Calculations on Ti4Zn3 [P6/mmm] with r2SCAN yield a plasma frequency of 4.27 eV, an rms Fermi velocity ⟨v_F²⟩^(1/2) of 3.56 ×10⁵ m/s, a resistivity–mean free path product (ρλ) of 10.4 ×10⁻¹⁶ Ω m², a smallest intraband plasma frequency of 3.86 eV, a maximum plasma energy ħω_p of 4.98 eV and a resistivity–mean free path product along the best axis of 7.26 ×10⁻¹⁶ Ω m². With r2SCAN, we obtain for orthorhombic AuLa4GeN [Cmcm] a color coordinate L* of 72, an a* coordinate in CIELAB color space of 2, a yellowness (b*) of 1 and a chroma (C*_ab) of 2. Calculations on orthorhombic PuPbK2Cl8 [Pmmm] with r²SCAN+rVV10 yield a hole eff. mass (a direction) of 1.9 m0, a hole effective mass along the b axis of 2.5 m0 and a hole effective mass along [001] of 7.3 m0. With r²SCAN+rVV10, we obtain for RbNaInI6 [P1] a 5s-projected local density of states at the Fermi level per eV per indium atom of 0.001, a 5p-projected local density of states at the Fermi level per eV per indium atom of 0.00 and a 5p-projected local density of states at the Fermi level per eV per iodine atom of 0.081. With r2SCAN, we obtain for orthorhombic Zn2NiCa [Cmcm] an unsigned quadrupole coupling constant (QCC) of Ni of 7.82 MHz, a highest-frequency Ni NQR line of 3.92 MHz, a main component V_zz of the EFG tensor at Zn of 4.95 ×10²¹ V/m², a (V_xx − V_yy)/V_zz at the Zn site of 0.57, an unsigned quadrupole coupling constant (QCC) of Zn of 14.6 MHz and a highest-frequency Zn NQR line of 4.15 MHz. Calculations on trigonal PuAgF6 [P-31c] with r²SCAN+U yield a modulus of the Pu atomic spin moment with SO coupling of 2.65 Bohr magnetons and a net μ_spin (SOC) of 2.85 μB per formula unit. With r2SCAN, we obtain for orthorhombic HgAgSr2 [Amm2] a 4d-projected local density of states at the Fermi level per eV per strontium atom of 0.73, a 4d-projected local density of states at the Fermi level per eV per silver atom of 0.019 and a 5d-projected local density of states at the Fermi level per eV per mercury atom of 0.012. With r2SCAN, we obtain for Pd3Bi2Se [C2/c] a N(E_F) with SOC of 0.36 per eV per atom. Calculations on tetragonal ordered Mg0.5Cd0.5S [P-4m2] with GW (G0W0@r²SCAN) yield a calculated electronic band gap of 3.52 eV. With r²SCAN+rVV10, we obtain for tetragonal Bi2Au4Ba [I4/mmm] a color coordinate L* of 78, an a* coordinate in CIELAB color space of 2, a yellowness (b*) of -1 and a chroma (C*_ab) of 2. Calculations on monoclinic Mn3MgCuO8 [Cm] with r²SCAN+U yield a Curie–Weiss θ of 84 K. With r2SCAN, we obtain for tetragonal Rh5Ta4Sb5 [I-4] a mean atomic volume of 20.6 Å³ per atom.